B_Si + H near the SiO2/Si(001) interface (model 3), at a depth of 3.5 Å in the Si from interface 1 by TASK (remark: one site in one model; one charge is only metastable; its depth differs with its charge; the same calculation in HSE06 missed its lab check) → -1/-2 trap level above the silicon valence band edge 1.39 eV
interstitial hydrogen near the HfSiO4/Si(001) heterointerface, 3.7 Å into the Si from interface 1, the upper (001) face of Si against HfSiO4, bonded to 2 Si at charge +1, bonded to 1 Si at charge -1 by r2SCAN (remark: one site in one model; its depth differs with its charge; the same calculation in HSE06 missed its lab check) → +1/-1 trap level above the silicon valence band edge 0.13 eV